V6Mn5Co (space group Immm) by r2SCAN → avg. Bader charge (V) 0.69 e, avg. Bader charge (Mn) -0.64 e, avg. Bader charge (Co) -0.94 e
orthorhombic Al4 In1 Se7 (space group Pmn2_1) by r2SCAN+rVV10 → avg. Bader charge (In) 0.88 e, avg. Bader charge (Al) 2.22 e, avg. Bader charge (Se) -1.40 e
monoclinic C6H6F4N4O8 (space group P2_1/c) by r2SCAN+rVV10 → avg. Bader charge (C) 1.29 e, avg. Bader charge (H) 0.28 e, avg. Bader charge (O) -0.82 e, avg. Bader charge (N) -0.04 e, avg. Bader charge (F) -0.67 e
monoclinic Br4 K1 Li1 Mn1 (space group P2_1/m) by r2SCAN+U+rVV10 → avg. Bader charge (K) 0.86 e, avg. Bader charge (Li) 0.90 e, avg. Bader charge (Mn) 1.30 e, avg. Bader charge (Br) -0.77 e